Calculated properties

r2SCAN+rVV10 run on CrGeS₃ [R3̄, no. 148] finished: mean energy of the filled sulfur 3p states measured from the valence band edge = -2.72 eV